| Crystal | Symmetry | Case | Theory | Remark | Density of states within about 0.4 eV of the Fermi level [states/eV per atom] |
|---|---|---|---|---|---|
| PtAs | P63/mmc | Ge substituting for As, 12.5% Ge | PBE | - | 0.497 |
| hexagonal intermetallic KNaAu4 | P63mc | - | PBE+D3 | - | 0.240 |
| hexagonal tungsten molybdenum nitride WMoN2 | P63/mmc | Ti-for-W substitution, 1/8 substitution | PBE | - | 0.406 |
| tetragonal tungsten germanide WGe2 | I4/mmm | - | PBEsol | - | 0.259 |
| Ti3NbAl2C2 | P3m1 | - | LDA | - | 0.368 |
| TaMoS2Se2 | P-6m2 | neutral Se-on-S antisite, 24-atom cell | PBE+D3(BJ) | doubtful | 0.365 |
| 6R-TaS2 | R3m | - | r2SCAN+rVV10 | - | 0.496 |
| trigonal intermetallic WMo2 | P-3m1 | Cr-for-W substitution, with 16.7% chromium | LDA (VWN) | - | 0.630 |